rev-vdW-DF2 predicts that SiH3N(C(CH3)(NCH3))(CH3) adsorbed on Si-terminated IrSi(011) (axes b < a < c) (remark: some starts fell apart, so it may be short-lived) has a ZPE change on adsorption of 0.05 eV, a net adsorbate charge (Bader partitioning of the electron density) of -0.08 e, a ΔΦ (after minus before adsorption) at one adsorbate per 1.57 nm² of -1.17 eV and a highest harmonic vibrational frequency of the adsorbate of 3074 cm-1.
r²SCAN+rVV10//rev-vdW-DF2 predicts that the Mo(111) surface with a cyclopentadienyl adlayer (surface cell area 1.2 nm²) (remark: not checked against measurements; a forced packing, past saturation) has an adsorbate formation energy averaged over the layer, 5.0 nm⁻², with chemical potentials set by CH4(g) and H2(g) of 5.48 eV and an adsorbate formation energy averaged over the layer, 5.8 nm⁻², with chemical potentials set by CH4(g) and H2(g) of 9.40 eV.